DFT results

an extra La atom in hydrogenated amorphous silicon carbonitride (SiCN:H) with 21% H (charge 0, mean over cells' lowest sites) was studied in r2SCAN (remark: this method missed its lab check; the glass is a bond-switching model; the guest binds to a flaw of the glass in some cells), where its distance from La to its nearest atom equals 2.30 Å.